{"compound": "CsAlSeTe", "space_group": "Fmmm", "system": "+1.5% uniaxial strain along [010]", "method": "optB88-vdW", "average electron effective mass [m0]": 0.42}
{"compound": "AlBN2", "space_group": "Pmm2, orthorhombic", "method": "rev-vdW-DF2", "average electron effective mass [m0]": 0.48}